Calculated properties

CrSi2 (P6222) (C40 structure, in shear on (11-21) along [1-100], other stresses relaxed) was studied in GGA-PBEsol, where its τ_true(γ = 21%) equals 24.4 GPa and its τ_true(γ = 24.5%) equals 23.7 GPa.

ruthenium (#194) (fully relaxed (11-20)[0001] shear deformation) was studied in GGA-PBEsol, where its τ_true(γ = 1.4%) equals 2.88 GPa, its τ_true(γ = 3.5%) equals 7.13 GPa, its τ_true(γ = 7%) equals 13.7 GPa and its τ_true(γ = 10.5%) equals 18.6 GPa.

Within r²SCAN, silicon carbide (#186) (6H polytype, pure shear stress on the (10-10) plane in the [-12-10] direction) is found to have a τ_true(γ = 1.4%) of 2.90 GPa, a τ_true(γ = 3.5%) of 7.22 GPa, a τ_true(γ = 7%) of 14.2 GPa, a τ_true(γ = 10.5%) of 20.6 GPa, a τ_true(γ = 14%) of 26.2 GPa and a τ_true(γ = 17.5%) of 31.0 GPa.

An ordered alloy with C substituting for 1 of 8 P atoms in indium phosphide (#216) (cell formula In8P7C, SG F-43m, charge 0, shear plane (111), shear direction [11-2], other σij = 0) was studied in r²SCAN, where its τ_true(γ = 21%) equals 3.51 GPa, its τ_true(γ = 24.5%) equals 3.83 GPa, its τ_true(γ = 28%) equals 4.08 GPa, its τ_true(γ = 31.5%) equals 4.28 GPa, its τ_true(γ = 35%) equals 4.40 GPa and its τ_true(γ = 36.8%) equals 4.43 GPa.

Within r²SCAN, platinum (#225) (fully relaxed (110)[1-10] shear deformation) (remark: a lower, probably false magnetic state was set aside; sensitive to the electronic smearing; past the first instability in r2SCAN) is found to have a τ_true(γ = 7%) of 2.46 GPa, a τ_true(γ = 10.5%) of 2.84 GPa, a τ_true(γ = 14%) of 3.14 GPa, a τ_true(γ = 17.5%) of 3.66 GPa, a τ_true(γ = 19.2%) of 3.92 GPa and a τ_true(γ = 20.1%) of 4.01 GPa.

Within RPBE, Mo5Si3 (I4/mcm) (W5Si3-type structure, in shear on (110) along [001], other stresses relaxed) is found to have a τ_true(γ = 1.4%) of 1.44 GPa, a τ_true(γ = 3.5%) of 3.57 GPa, a τ_true(γ = 7%) of 6.95 GPa, a τ_true(γ = 10.5%) of 9.95 GPa, a τ_true(γ = 14%) of 12.5 GPa and a τ_true(γ = 17.5%) of 14.4 GPa.

Within RPBE, cobalt (#225) (fully relaxed (111)[-1-12] shear deformation) is found to have a τ_true(γ = 1.4%) of 1.05 GPa, a τ_true(γ = 3.5%) of 2.70 GPa, a τ_true(γ = 7%) of 5.51 GPa, a τ_true(γ = 10.5%) of 8.29 GPa and a τ_true(γ = 14%) of 11.1 GPa.

Within RPBE, iridium monosilicide (#62) (MnP prototype, b < a < c setting, pure shear stress on (100) along [010], other strains free to relax) is found to have a τ_true(γ = 21%) of 8.01 GPa and a τ_true(γ = 24.5%) of 7.85 GPa.

Within GGA-PBEsol, AuAl2 (Fm-3m) (fluorite-type structure, in shear on (001) along [110], other stresses relaxed) (remark: past the first instability in r2SCAN) is found to have a τ_true(γ = 14%) of 7.16 GPa, a τ_true(γ = 17.5%) of 8.76 GPa, a τ_true(γ = 21%) of 10.1 GPa, a τ_true(γ = 22.6%) of 10.3 GPa, a τ_true(γ = 24.5%) of 10.0 GPa and a τ_true(γ = 28%) of 9.44 GPa.

W (Pm-3n) (A15 structure, in shear on (001) along [110], other stresses relaxed) was studied in RPBE, where its τ_true(γ = 21%) equals 17.8 GPa and its τ_true(γ = 24.5%) equals 19.0 GPa.

Within r²SCAN, platinum dialuminide (#225) (fluorite structure, hydrostatically compressed to 8 GPa then sheared on (001) along [110], all other stresses relaxed, zero strain and stress at the pressurized state) (remark: past the first instability in r2SCAN) is found to have a τ_true(γ = 10.5%) of 4.93 GPa, a τ_true(γ = 14%) of 6.06 GPa, a τ_true(γ = 17.5%) of 6.73 GPa, a τ_true(γ = 21%) of 7.39 GPa, a τ_true(γ = 24.5%) of 7.99 GPa and a τ_true(γ = 28%) of 8.55 GPa.

tungsten carbide (#187) (WC-type crystal, [-1-123] shear loading on (11-22), cell otherwise free to relax) was studied in GGA-PBEsol, where its τ_true(γ = 1.4%) equals 4.58 GPa, its τ_true(γ = 3.5%) equals 11.7 GPa, its τ_true(γ = 7%) equals 23.8 GPa, its τ_true(γ = 10.5%) equals 35.7 GPa, its τ_true(γ = 14%) equals 47.5 GPa and its τ_true(γ = 17.5%) equals 58.6 GPa.